DFT results

At the MACE-MPA-0 (machine-learned potential) level, Zr2TiPd2Si3 (Cmc21) (remark: without LO-TO splitting) shows a highest phonon wavenumber at q = 0 (without LO–TO splitting) of 424 cm⁻¹.

According to PET-OMat-S (machine-learned potential), HfCoNiSi3 (R3m) has a V/N of 14.6 Å³/atom.

At the DFT-LDA level, MoPt3 (Pmmm) shows a density of states within about 0.2 eV of the Fermi energy of 0.738 states/eV per atom and an average vF of 5.141 10⁵ m/s.

According to PBE0, RbNa5As2 (Immm) (-0.5% biaxial strain in the (010) plane) has a calculated direct band gap of 0.904 eV.

According to LAK, PtNi2Al3 (P4/mmm) has a density of states within about 0.4 eV of the Fermi energy of 0.399 states/eV per atom.

At the DFT-LDA level, VCo (Pm-3m) (+3% strain applied along the [111] axis) shows a magnetic moment of 0.84 Bohr magnetons per atom.

At the revTPSS level, HfVSb (I4/mmm) ((110) plane strained biaxially by +1%) shows a density of states within about 0.2 eV of the Fermi energy of 0.557 states/eV per atom.

According to r²SCAN, AgCu3Ga3 (I4mm) (on the lattice of AgCu3Al3) (remark: doubtful) has a density of states within about 0.2 eV of the Fermi energy of 0.267 states/eV per atom.